ordered Hf0.5Zr0.5O2 (Pc), Ta_{Hf}-V_{Zr}, atomically ordered alloy, global-minimum geometry for each charge state q
functional: DD-r²SCAN
remark: its two charges lie on unlike sites or axes; not checked against measurements
(-/3-) CTL above the VBM: 2.11 eV
pressure derivative of the (-1/-3) level position above the valence-band maximum: 16 meV/GPa
pressure coefficient of E_C − ε(-1/-3): -2 meV/GPa

corundum-type Ga2O3, Mn_{i} center
functional: r²SCAN with HSE06 band edges
remark: a lower state may be missing; less sure for a partly filled d or f shell; an unsure finite-size correction; the host's gap may be too narrow
(4+/3+) CTL above the VBM: 2.00 eV
(4+/3+) CTL below the CBM: 2.64 eV
(3+/2+) CTL above the VBM: 2.96 eV
(3+/2+) CTL below the CBM: 1.67 eV